one-shot HSE06 on r2SCAN+rVV10 orbitals and geometries predicts that a free-standing ZrO₂ slab (parent phase: tetragonal P42/nmc, orientation: (100), cation layers: 8) (Miller indices refer to a 3.6 × 3.6 × 5.2 Å cell, 1×2 supercell, clean surfaces) (remark: not checked against measurements; it may have no barrier to the lower form; only metastable; the k-mesh can miss a band edge) has an IP (surface with the higher vacuum level) of 6.92 eV, a lower of the two faces' vacuum levels minus the valence band edge energy of 6.51 eV, a χ (face with higher E_vac) of 2.22 eV, a χ (surface with lower E_vac) of 1.81 eV and a calculated band gap Eg (counting any surface states) of 4.70 eV.
r2SCAN ΔSCF on r2SCAN+rVV10 geometries predicts that a C atom (in C8H13HfO; bonded to 3 H and Hf) of the adsorbed product of the step O-H* + Hf(MeCp)2Me(OMe) → O-Hf(MeCp)Me(OMe)* + MeCpH on (101) surface of α-cristobalite SiO₂ with a single-silanol density of 4.9 nm⁻² (adsorbate coverage of 0.61 per nm²) (remark: not checked against measurements; the product may have lower forms) has a core-level C 1s binding-energy shift (relative to C bonded to 3 H and Hf in gaseous Hf(MeCp)2Me(OMe)) of 0.43 eV, an initial-state part of the C 1s shift (relative to C bonded to 3 H and Hf in gaseous Hf(MeCp)2Me(OMe)) of 0.82 eV and a final-state (screening) part of the C 1s shift (relative to C bonded to 3 H and Hf in gaseous Hf(MeCp)2Me(OMe)) of -0.39 eV.
r2SCAN predicts that interstitial H (charge 0; as unbonded H; nearest metals Ga at 2.2 Å, Ga at 2.9 Å, Ga at 3.0 Å, Ga at 3.1 Å and Ga at 3.1 Å) in amorphous In-Ga oxide (In:Ga = 1:5) (remark: not checked against measurements; a learned potential made the glass; this form is never the stable one in HSE06) has an overall ESR hyperfine broadening from In, Ga and H nuclei (standard deviation σ) of 22.7 mT, a standard deviation of the full EPR spectrum due to In, Ga and H hyperfine splittings excluding the largest-contributing nucleus of 4.9 mT and a spin participation ratio (as a fraction of a cell of about 180 atoms) of 0.016.
harmonic transition-state theory on r2SCAN+rVV10//rev-vdW-DF2 predicts that the reaction Rh(CO)4* → Rh(CO)3* + CO* on Rh(111) precovered with 4.0 CO per nm² (1.01 nm² cell) (remark: the same calculation in rev-vdW-DF2 missed its lab check on clean surfaces' barriers; the slab's lower magnetic state isn't used) has a lg(k_rev/s⁻¹) at 300 °C, site-normalised, unit coverages of 6.8.
B2GP-PLYP-D3(BJ)//ωB97X-D3(BJ) gives gaseous CoF2Cl (name: chlorodifluorocobalt) (remark: not checked against measurements; not a one-electron transition, so may not be a spectrum's first strong band) a VDE of the anion of 4.78 eV.
r2SCAN with half a core hole gives the O atom (of those within 4 Å) whose 1s level changes most at an O vacancy (charge +2) in amorphous InGaZnO_x (In/Ga/Zn molar ratio 4/2/3) (remark: such values missed their lab check; a learned potential made the glass; some sites aren't minima in HSE06; some sites include a lasting rearrangement of the glass) a ⟨ΔE_centroid⟩ (O K-edge XAS, same atom with defect minus without, mean over 16 sites) of -0.14 eV, a ΔE_centroid (O K-edge XAS, same atom with defect minus without, min over 16 sites) of -0.60 eV, an O K-edge absorption centroid shift relative to the same atom without the defect, maximum over 16 sites of 0.43 eV and a 1σ(ΔE_centroid) for O K-edge absorption over 16 sites of 0.25 eV.
TASK gives an O vacancy with 2 neighboring O replaced by 2 N, near the a-Al₂O₃/a-InGaZnO₄ interface (at a depth of 2.0 Å in amorphous Al₂O₃ from interface 1) (remark: one site in one model; shallow levels aren't counted; includes a wider rearrangement of the stack) a most stable defect charge state with the Fermi energy at the amorphous InGaZnO₄ valence-band edge of 3 e and a stable charge q with the Fermi energy at the amorphous InGaZnO₄ conduction-band edge of 0.00 e.
r2SCAN predicts that Ru self-diffusion along the Σ13 (31-40)[0001] symmetric tilt grain boundary in hcp Ru (remark: this method missed its lab check; may depend on the cell's width) has an activation energy in the easiest direction minus the bulk value of -2.76 eV.
r2SCAN-D4//ωB97X-D3(BJ) predicts that gaseous SbH2(OiPr) (name: dihydrido(isopropoxo)antimony) (remark: not checked against measurements) has an ionization energy without geometry relaxation of 9.26 eV, an electron affinity E(optimized neutral) − E(optimized anion) of 0.29 eV and a VDE of the anion of 1.61 eV.
harmonic transition-state theory on optB88-vdW//rev-vdW-DF2 predicts that the reaction CoF* → Co* + F* on the Co/Si-terminated CoSi(100) surface (remark: the same calculation in rev-vdW-DF2 missed its lab check on barriers; the saddle has no imaginary mode on a rigid slab) has a log10 of the forward rate coefficient in s⁻¹ at 200 °C of 8.6, a log10 of the forward rate coefficient in s⁻¹ at 300 °C of 9.3, a log10 of the forward rate coefficient in s⁻¹ at 400 °C of 9.9 and a lg(k_rev/s⁻¹) at 300 °C, site-normalised, unit coverages of 9.0.
LAK with a full core hole on r2SCAN geometries gives an O atom (neighbours Ga at 1.85 Å (which has 4 O), Zn at 2.01 Å (4 O), Ga at 2.09 Å (5 O), Zn at 2.21 Å (5 O); 3.75 Å from the defect) at an O vacancy (charge 0; the missing O was bonded to 2 In and 1 Zn; nearest metals In at 1.8 Å, In at 1.8 Å, Zn at 2.9 Å, Zn at 3.4 Å and Ga at 3.6 Å) in amorphous InGaZnO4 (1 eV broadening, energy scale calibrated to ZnO's measured peak) (remark: such values missed their lab check; a learned potential made the glass) an oxygen K-edge XAS onset (0.25 Mb cross-section threshold) of 532.02 eV, an O K-edge XAS centroid (528–548 eV) of 538.66 eV, an O K-edge XAS peak position (1st of 3 peaks) of 534.4 eV, an energy position of oxygen K-edge XANES peak 2 of 3 of 538.4 eV and an O K-edge XANES peak position (peak 3 of 3) of 547.0 eV.
scalar-relativistic LDA predicts that an isolated pair of neutral Na and Rh atoms (lowest electronic state found, relative to the separate atoms) (remark: not checked against measurements) has an interatomic potential at 1.1 Å of 48.49 eV, an interatomic potential at 1.2 Å of 29.72 eV, an interatomic potential at 1.3 Å of 18.03 eV, an interatomic potential at 1.4 Å of 10.85 eV, an interatomic potential at 1.5 Å of 6.489 eV and an interatomic potential at 1.6 Å of 3.844 eV.
r2SCAN+rVV10//rev-vdW-DF2 gives SiF4 adsorbed on Ni-terminated δ-Ni2Si(100) (axes b < a < c) (remark: the same calculation in rev-vdW-DF2 missed its lab check) an E_ads (negative if bound) of -0.39 eV and a ΔEf (vs. HF(g), SiH₄(g), H₂(g)) of -5.93 eV.
TASK on r2SCAN+rVV10 geometries gives a wurtzite AlN(0001) film sandwiched between two Pt(111) electrodes under short-circuit boundary conditions (film thickness 8 cation planes, face-centered cubic platinum strained in-plane to match the film, atomically sharp interfaces, single-domain state) (remark: the same calculation in r2SCAN+rVV10 missed its lab check; an electrode reconstructed; includes any change in the interface's bonding) an n-type SBH difference between polarization states (away from minus toward the electrode) of 0.00 eV.
RPBE//rev-vdW-DF2 gives cyclo[CCCHCHCH]* ⟶ CCHCHCHC* on NiAl(110) with mixed Al/Ni termination a barrier height from the adsorbed reactant to the transition state of 0.78 eV.
r2SCAN+rVV10 gives the band of the bend of CH bonded to two C (mixed with the bend of OH bonded to two Hf; the 8th highest in wavenumber of 9 such; one mode per cell) at the reacting site after the step OH* + aniline → NHPh* + H2O on hydroxylated monoclinic HfO2(-111), with 2.3 terminal OH and 2.3 bridging OH per nm² (1.3 nm² cell) (remark: the product may have lower forms) a band composition (share of the assigned motion) of 72 %.
r2SCAN+rVV10 predicts that bis(ethylcyclopentadienyl)ruthenium adsorbed on a full inhibitor layer of acetic acid (bound by AcOH → C2H3O2* + ½ H2; 6.8 per nm²), less one molecule per cell, on bare Co(0001) (1.47 nm² cell) has a closest approach of the molecule's H to any inhibitor O atom of 2.40 angstrom, a precursor Ru height relative to the top of the undisturbed layer (highest heavy atom) of 4.2 angstrom and a net Bader charge on the adsorbed molecule of 0.00 e.
RPBE//rev-vdW-DF2 gives the SiH₃/Mo(321) adsorption system (remark: the same calculation in rev-vdW-DF2 missed its lab check) a formation energy (reference species: SiH₄(g), H₂(g)) of -1.89 eV.
RPBE on rescaled rev-vdW-DF2 geometries gives substitutional W at the Mo site 4.6 Å below the Mo/Si-terminated (110) surface of tetragonal MoSi₂ (remark: the same calculation in rev-vdW-DF2 missed its lab check on pure metals) a formation energy of substitutional W on the Mo site (referenced to the elemental solids) of 0.45 eV.
rev-vdW-DF2 predicts that the loss of one H atom from adsorbed N(CH₃)₂ to the Cu(111) surface, leaving CH₃NCH₂* and H* (remark: this method missed its lab check) has a barrier height from the adsorbed reactant to the transition state of 1.01 eV.
HSE06 predicts that Al on C's site in 4H-SiC [P63mc] (in its lowest form at each charge) (remark: the same atoms are lower as another defect; its two charges lie on unlike sites or axes; not checked against measurements) has a (0/-1) charge transition level above the VBM at -1.5% hydrostatic volume change of 1.916 eV, a (0/-1) charge transition level above the VBM at +1.5% hydrostatic volume change of 1.849 eV, a (0/-1) charge transition level above the VBM at -2% biaxial strain in the (001) plane of 1.983 eV, a (0/-1) charge transition level above the VBM at +2% biaxial strain in the (001) plane of 1.644 eV and a (0/-1) charge transition level above the VBM at +1% strain under uniaxial stress along [100], most favorable defect orientation of 1.868 eV.
r2SCAN gives a selenium substitutional on oxygen (Se_O) in bixbyite In₂O₃ [Ia-3] (lowest formation energy configuration for each q) (remark: not checked against measurements) a charge-state transition level (+2/0) referenced to the VBM of 0.94 eV, a pressure coefficient of ε(+2/0) − EV of -2 meV/GPa and a pressure coefficient of the (+2/0) transition level relative to the conduction band, as depth below the CBM of 35 meV/GPa.
ωB97M-V/SMD//B3LYP-D4 gives the aqueous cleavage of the Si-N bond of SiF-NH at a corner of the cage Si4(NH)6, whose other corners bear H (a cluster model of silicon nitride) by water (associative reaction in pure water with 3 more waters included explicitly) (remark: this method missed its lab check; ωB97M-V's Si-N barriers are far below those from measured etch rates) a Gibbs energy of activation at 25 °C taken as the largest increase from the reactants or any preceding minimum of 76.7 kJ mol⁻¹ and a decadic logarithm of the Eyring–Polanyi rate per bond in s⁻¹ at 25 °C in neat water of -0.6.
r2SCAN+rVV10 predicts that the etch step (*Ge)3GeH + HF(g) → (*Ge)3GeF + H2(g) (HF replacing H) on hydrogen-terminated germanium (111) with one Ge-H bond per top-layer atom (supercell cross-section 1.25 nm²) has an interatomic distance between the newly bonded Ge and F atoms in the product of 1.77 angstrom.